amorphous SiON (35.7 at.% Si, 50.2 at.% O and 14.1 at.% N) by r²SCAN (remark: a learned potential made the glass) → static dielectric constant 4.75
amorphous lanthanum hafnium niobium oxide (La₀.₃₆Hf₀.₃₅Nb₀.₂₉O₁.₉₆₅) by r²SCAN (remark: a learned potential made the glass) → static dielectric constant 21.4
amorphous Si50La33B17 oxide by r²SCAN (remark: a learned potential made the glass) → static dielectric constant 10.2
amorphous silicon barium zirconium oxide (Si₀.₅Ba₀.₂₅Zr₀.₂₅O₁.₇₅) by r²SCAN (remark: a learned potential made the glass) → static dielectric constant 10.2
amorphous Se-Sb-S-Ge (20 at.% Sb, 16 at.% S and 14 at.% Ge, balance Se) by r²SCAN (remark: a learned potential made the glass) → static dielectric constant 12.9
amorphous tantalum titanium zirconium oxide (Ta₀.₅Ti₀.₃₈Zr₀.₁₂O₂.₂₅) by r²SCAN (remark: a learned potential made the glass) → static dielectric constant 21.6
amorphous Zn60Ge23W17 oxide by r²SCAN (remark: a learned potential made the glass) → static dielectric constant 10.4
amorphous S-Te-Ge-Sb (25 at.% Te, 20 at.% Ge and 5 at.% Sb, balance S) by r²SCAN (remark: a learned potential made the glass) → static dielectric constant 12.7